Calculations on the (20-21) surface of ZrFe3Si2 in P6/mmm with DFT (r2SCAN) yield a work function Φ of 4.16 eV.
With the bands' velocities (r²SCAN, with PBEsol's spin-orbit correction), we obtain for AuNbNi₄ in F4̄3m a r²SCAN intraband plasma frequency with spin-orbit coupling correction, if any of 2.13 eV.
Calculations on F₆MgRu in R3̄ with DFT (r2SCAN) (remark: the magnetic order is undecided) yield a maximum local magnetic moment of 1.19 Bohr magnetons, a saturation magnetization of 0.00 T and an energy of the lowest non-ferromagnetic order relative to the ferromagnetic state of 0.0 meV per magnetic atom.
Calculations on Ba₂In₂Se₅ in Pbca with r²SCAN+rVV10 yield a DOS effective mass of electrons mde of 0.28 m0, a hole density-of-states effective mass of 1.18 m0, a smallest splitting between the lowest and next conduction bands near the conduction band minimum of 0.32 eV, an electron effective mass in the lightest direction of 0.27 m0, an effective electron mass mn* in the direction of largest mass of 0.34 m0 and an energy separation between the CBM and the opposite-spin conduction band edge of 0.00 eV.
Calculations on Na₂O₄SnZn in P2/m with r²SCAN+rVV10 yield an enthalpy of formation of -1.88 eV per atom.
Calculations on Ba2U2O7 in Imma with DFT (r2SCAN) yield an incompressibility of 112 GPa.
With DFT (r2SCAN), we obtain for Al₃N₄Sc in Amm2 an atomic volume of 11.4 Å^3/atom.
With HSE06+D3, we obtain for AgBe₂GaTe₄ in I4̄2m a calculated smallest valence-to-conduction band separation at the same k-point of 2.63 eV, a density ρ of 5.86 g/cm^3 and a decomposition energy ΔEd (compound minus competing phases) of 42 meV atom⁻¹.
With G0W0@r²SCAN, we obtain for Ti5P3 in Pnma a G0W0 electron lifetime at 2 eV of 4.2 fs, a hot-electron inelastic mean free path at 2 eV calculated with G0W0 of 0.5 nm, a hot-electron inelastic mean free path at 5 eV calculated with G0W0 of 0.2 nm, a G0W0 hole lifetime at 2 eV of 3.7 fs and a hole IMFP at 2 eV (G0W0) of 0.5 nm.
With DFT (r2SCAN), we obtain for zirconium trisulfide in P2₁/m an electronic part of the relative permittivity at the r²SCAN level of 6.98.
Calculations on MgCdGe2P4 in I-4 with DFT (r2SCAN) yield an atomic volume of 22.2 Å^3/atom.
Calculations on BaO₅Y₂Zn in Pnma with DFT (r2SCAN) yield a shear modulus of 68 GPa and a tensile modulus of 175 GPa.